DFT results

LDA on rescaled PBEsol geometries gives a large island of monatomic height on the (110) surface of W (Im-3m) (reconstruction neglected, 2D equilibrium crystal shape at 0 K from ledges along [1-10], [1-11] and [001]) (remark: the same calculation in r2SCAN+rVV10 missed its lab check) a ratio of maximum to minimum island width of 1.43, a fraction of the island perimeter made up of steps along [1-10] of 7 %, a fraction of the island perimeter made up of steps along [1-11] of 82 % and a fraction of the island perimeter made up of steps along [001] of 12 %.